Fe₂Co₅Pd₅ intermetallic (C2/m); hybrid DFT (HSE06); computed band gap: 0.00 eV
beryllium zinc sulfide (BeZnS₂) (Cm), (010) surface plane, slab thickness = 5.4 Å; HISS; electron affinity: 3.40 eV
scandium iridium chromium oxide (Sc₂IrCrO₈) (Cmmm), substitutional Cl on the O site (Cl_O) (next to 1 Cr and 2 Sc), Cl doping level: 12.5%; hybrid DFT (HSE06) (remark: doubtful); net spin moment of the cell: 0.000 μB; largest spin moment on one atom: 2.183 μB
zirconium sulfide (Zr₂S₃) (R3̄), (112̄0) surface plane, slab thickness = 6.1 Å; DFT (r2SCAN); density of states within about 0.2 eV of the Fermi level: 0.351 states/eV per atom